1. monoclinic F8MnSb2 (C2/m, no. 12): r2SCAN+U+rVV10 electron mass (normal to the ab plane) 0.56 m_e, electron mass (along a) 1.8 m_e, electron mass (along b) 2.0 m_e
2. monoclinic C9H15ClN2O3 (P21, no. 4): r2SCAN+rVV10 electron mass (along b) 1.5 m_e, electron mass (along a) 8.1 m_e
3. KAcCr2O8 (P-3m1): r2SCAN electron mass (in the ab plane) 2.8 m_e, electron mass (along c) 22 m_e
4. trigonal Br6InPmSn (P-31c, no. 163): r2SCAN+rVV10 electron mass (in the ab plane) 2.5 m_e, electron mass (along c) 1.3 m_e
5. orthorhombic strontium indate (SrIn2O4) (Pnma, no. 62): r2SCAN electron mass (along b) 0.25 m_e, electron mass (along a) 0.28 m_e, electron mass (along c) 0.30 m_e
6. triclinic Co2Nd5O12 (P1, no. 1): r2SCAN+U electron mass (at 13° from b) 20 m_e
7. monoclinic GePbS3 (P21/c, no. 14): r2SCAN+rVV10 electron mass (at 6° from c) 0.48 m_e, electron mass (along b) 1.3 m_e, electron mass (at 6° from the normal to the bc plane) 1.6 m_e
8. orthorhombic ordered GaSn0.5Ge0.5S3 (Fdd2, no. 43): r2SCAN+rVV10 electron mass (along a) 0.20 m_e, electron mass (along c) 7.5 m_e, electron mass (along b) 30 m_e
9. Sr2Pb2Cu3CmO8 (P2/m): r2SCAN electron mass (along b) 0.71 m_e, electron mass (along a) 0.77 m_e, electron mass (along c) 2.9 m_e
10. tetragonal Cl4FPa (I4/m, no. 87): r2SCAN+rVV10 electron mass (along c) 45 m_e
11. monoclinic AgMnSe2 (Pm, no. 6): r2SCAN electron mass (along b) 0.38 m_e, electron mass (at 3° from [101]) 0.90 m_e, electron mass (at 10° from [10−1]) 20 m_e
12. orthorhombic Ge2S3 (Pnma, no. 62): r2SCAN+rVV10 electron mass (along b) 0.41 m_e, electron mass (along c) 0.76 m_e, electron mass (along a) 1.2 m_e